Ni9O10 (Pmmm) was studied in r2SCAN+U, where its maximum on-site magnetic moment equals 1.66 μB, its saturation magnetisation μ_0M_s equals 0.00 T, its absolute DOS spin polarization at E_F equals 0.0 % and its energy of the lowest non-ferromagnetic order relative to the ferromagnetic state equals -48.4 meV per magnetic atom.